* diethylzinc (DEZ) adsorbed on a bare Ta(110) slab, coverage 0.81 per nm², intact: r2SCAN+rVV10 (remark: at best metastable, as a reacted form is lower in r2SCAN+rVV10) shortest bond length between an Zn atom of the adsorbate and an Ta atom of the surface 2.73 Å, shortest bond length between an C atom of the adsorbate and an Ta atom of the surface 2.25 Å, shortest bond length between an H atom of the adsorbate and an Ta atom of the surface 2.11 Å, largest change in Zn-C bond length on adsorption 0.333 Å, largest change in C-H bond length on adsorption 0.061 Å, largest Δd(C-C) on adsorption -0.012 Å